Simulation summary

c-BN, B-on-N antisite defect (B_N), spin-1/2 defect with charge -1 in a roughly C_3v configuration | DD-PBE0 on HSE06 geometries | net spin on all the B atoms: 0.79 electrons | net spin on all the N atoms: 0.21 electrons